DFT results

When rhombohedral Mg2Pt3O8 (R-3m) is calculated with r²SCAN, the formation energy is -1.22 eV atom⁻¹.
We ran r²SCAN on hexagonal RaGe4O9 (P-6c2) and found that its formation energy is -2.06 eV atom⁻¹.
We ran r2SCAN+rVV10 on orthorhombic RuTeS (Pca21) and found that its formation energy is -0.50 eV atom⁻¹.
When orthorhombic Ta3AlN (Cmcm) is calculated with r²SCAN, the formation energy is -0.69 eV atom⁻¹.
When Li2SnH6 (P42/mnm) is calculated with r²SCAN, the formation energy is 0.00 eV atom⁻¹.
We ran r2SCAN+U+rVV10 on trigonal CaMnSbO7 (P-3) and found that its formation energy is -1.70 eV atom⁻¹.
We ran r²SCAN on orthorhombic RuNb38O39 (Pmmm) and found that its formation energy is -2.18 eV atom⁻¹.
When triclinic AuAs11S12Br12 (P1) is calculated with HSE06+D3, the formation energy is -0.23 eV atom⁻¹.
When monoclinic Li2MgSiTe2Se2 (Pc) is calculated with r2SCAN+rVV10, the formation energy is -0.92 eV atom⁻¹.
We ran r²SCAN on Ba7Nb28O43 (P2/m) and found that its formation energy is -2.66 eV atom⁻¹.
When orthorhombic Mn2IrB2 (Cmmm) is calculated with r²SCAN, the formation energy is -0.41 eV atom⁻¹.
When trigonal Na8Hf(SO4)6 (P-3) is calculated with r2SCAN+rVV10, the formation energy is -2.02 eV atom⁻¹.
When triclinic Na2Si25C24H15I (P1) is calculated with r²SCAN, the formation energy is -0.26 eV atom⁻¹.
When orthorhombic Ge2Si (Pmma) is calculated with r²SCAN, the formation energy is 0.01 eV atom⁻¹.
We ran r²SCAN on cubic iron mononitride (FeN) (F-43m) and found that its formation energy is -0.16 eV atom⁻¹.
We ran r²SCAN on trigonal PdSi9 (P-3m1) and found that its formation energy is -0.05 eV atom⁻¹.
When tetragonal Fe2MnGa (P4/mmm) is calculated with r²SCAN, the formation energy is -0.11 eV atom⁻¹.
We ran r²SCAN on MnSi2O6 (C2/c) and found that its formation energy is -2.59 eV atom⁻¹.
We ran r²SCAN on monoclinic Sr2Ca3O(O2)4 (C2/m) and found that its formation energy is -2.23 eV atom⁻¹.
We ran r2SCAN+U on α-europium(III) molybdate and found that its formation energy is -2.42 eV atom⁻¹.
We ran r²SCAN on tetragonal Ba2ZnO2Te (P4/mbm) and found that its formation energy is -2.17 eV atom⁻¹.
When ZnTcO3F3 (P21) is calculated with r2SCAN+rVV10, the formation energy is -1.98 eV atom⁻¹.
We ran vdW-DF-cx on rhombohedral Cs2Sr2Te3 (R-3m) and found that its formation energy is -1.36 eV atom⁻¹.
When NaNbSe2 (P63/mmc) is calculated with r2SCAN+rVV10, the formation energy is -1.20 eV atom⁻¹.